First-principles data

At the DFT-HSE06 level, Al migration by the interstitial mechanism in monoclinic HfO2 (P21/c) (path: the lowest for long-range travel within one plane, charge +3) (remark: not checked against measurements) shows a lowest principal value of the saddle's elastic dipole less the ground state's orientation average (positive if it expands the crystal) of -12.3 eV, a middle principal value of the saddle's elastic dipole less the ground state's orientation average (positive if it expands the crystal) of 10.1 eV and a highest principal value of the saddle's elastic dipole less the ground state's orientation average (positive if it expands the crystal) of 18.5 eV.